Computed values

When a tin-vacancy complex in diamond cubic Si (space group Fd-3m) (charge -1, spin 1/2, about C2h symmetry, nucleus: Si with 4 Si at 2.36 to 2.39 Å, 3.93 Å from the atom with the most spin, mean of 4 alike) is calculated with HSE06 (remark: sensitive to the k-mesh), the atomic spin population (Voronoi partitioning) is 0.012 electrons, the atomic s spin population ρ_s (PAW sphere) is 0.001 electrons and the spin-up minus spin-down p occupation in the atom's PAW sphere is 0.005 electrons.
We ran r2SCAN on HSE06 geometries on an arsenic atom occupying a silicon lattice site complexed with a fluorine interstitial defect in low quartz (SiO₂) (charge +1, spin 1/2, about C1 symmetry, nucleus: F with 1 O at 1.93 Å, part of the defect and with the most spin) and found that its atomic spin population (Voronoi partitioning) is 0.501 electrons.